r²SCAN+rVV10 gives Cd4Bi2O [I4/mmm] (on the lattice of Ca4Bi2O) a density of states within about 0.2 eV of the Fermi level of 0.370 states/eV per atom.
evGW@r²SCAN predicts that AlHg2CuTe4 [#31] (-1% uniaxial strain along [100]) has an onset of strong absorption (10 per μm) of 1.984 eV, a reflectance at 589 nm of 37.37 %, a refractive index at 589 nm of 3.986, an extinction coefficient at 589 nm of 0.773, a refractive index at 193 nm of 1.582 and an extinction coefficient at 193 nm of 2.094.
hybrid DFT (HSE06) gives NaRuS2 [P-3m1] a formation energy of -0.70 eV/atom.
DFT (PBEsol) predicts that NiPt2Mn3Fe2 [#25] (+1.5% biaxial strain in the (001) plane) has a magnetic moment of 1.61 μB/atom.
DFT (PBEsol) gives CuCo [#221] a volume of 10.9 Å³/atom.
DFT-LDA predicts that CS14 [R-3m] has a calculated smallest direct gap of 2.594 eV.
sX-LDA predicts that ZnCd4S4Se [P1] (-0.5% uniaxial strain along [010]) has a calculated smallest direct gap of 1.746 eV.
rev-vdW-DF2 gives SbCl5 [#194] (at 1 GPa) a hole mass (harmonic mean over directions) of 3.310 m_e.